Calculated properties

hybrid DFT (HSE06) run on tetragonal Al2Te3 (aluminum telluride) (I41md, no. 109) finished: hole conductivity effective mass (directional harmonic mean) = 0.435 m_e
DFT (r2SCAN) run on rhombohedral ScSbIn2O6 (R3, no. 146), 1 + 1 superlattice finished: heat of formation = -2.13 eV/atom
DFT (r2SCAN) run on orthorhombic Ag3Au3Sn2 intermetallic (Pmn21, no. 31), 2 + 2 superlattice finished: reflectance at 589 nm = 74.99 %, optical constant n at 589 nm = 1.949, k at 589 nm = 4.740, optical constant n at 193 nm = 1.115, k at 193 nm = 1.667
vdW-DF run on NiIrGe2 (Pmc21), 1 + 1 superlattice (remark: doubtful: it includes the strain energy of another functional's geometry) finished: heat of formation = -0.12 eV/atom
SevenNet-l3i5 (machine-learned potential) run on orthorhombic NbCuNi intermetallic (Imma, no. 74), 1 + 1 superlattice finished: bulk elastic modulus = 183 GPa
MS-B86bl run on Fe3Co2Ir2Cu (P4/mmm), 2 + 2 superlattice (remark: doubtful: it includes the strain energy of another functional's geometry) finished: heat of formation = -0.04 eV/atom
DFT (PBEsol) run on ScCu2Ga3 (P6/mmm) finished: density of electronic states g(E) within roughly 0.4 eV on either side of the Fermi level = 0.307 states/eV per atom
DFT (r2SCAN) run on cubic CrCo2In intermetallic (Fm-3m, no. 225) finished: net magnetization = 0.93 μ_B/atom [expt.: saturation moment per atom 0.295 μB (at 4.2 or 5 K)]
r2SCAN-L run on rhombohedral NbMoS4 (niobium molybdenum sulfide) (R-3m, no. 166), 1 + 1 superlattice finished: density of electronic states g(E) within roughly 0.4 eV on either side of the Fermi level = 0.500 states/eV per atom
PBEsol+DMFT run on orthorhombic Fe3Co3Pt2 intermetallic (Pmm2, no. 25), 1 + 1 superlattice finished: maximum long-time d-shell magnetic moment in the paramagnetic phase = 1.973 μ_B, maximum equal-time d-shell moment = 2.487 μ_B
PET-MAD-S 1.6 (machine-learned potential) run on orthorhombic OsAl2 intermetallic (Pnma, no. 62) finished: heat of formation = -0.54 eV/atom
AM05 run on trigonal CoIr2Si2 (cobalt iridium silicide) (P-3m1, no. 164) finished: density of electronic states g(E) within roughly 0.4 eV on either side of the Fermi level = 0.318 states/eV per atom
hybrid DFT (HSE06) run on triclinic Ni2AlSiGe2 (P1, no. 1) finished: density of electronic states g(E) within roughly 0.4 eV on either side of the Fermi level = 0.183 states/eV per atom
DFT (PBEsol) run on orthorhombic La2Ni2Sn2SiGe (Amm2, no. 38), 1 + 1 superlattice finished: heat of formation = -0.78 eV/atom
EAM (force field) run on rhombohedral Mg4PdPtCu6 intermetallic (R-3m, no. 166), 1 + 1 superlattice (remark: doubtful: it relaxed to a cell whose proportions differ from the given one's by over 8%) finished: G_VRH = 35.89 GPa, E_VRH = 96.66 GPa, C11 = 144.0 GPa, C12 = 76.98 GPa, C13 = 81.90 GPa, C33 = 182.7 GPa
DFT (r2SCAN) run on CrIrNi (P21/m) finished: density of electronic states g(E) within roughly 0.4 eV on either side of the Fermi level = 0.826 states/eV per atom